Compound & Space group & System & Theory & Remark & Highest-frequency Γ mode without LO–TO splitting [cm⁻¹] \\
\hline
SeS$_2$ & C2, monoclinic & (010) biaxial strain, ε = +2% & PBE+D3(BJ) & without LO-TO splitting & 429 \\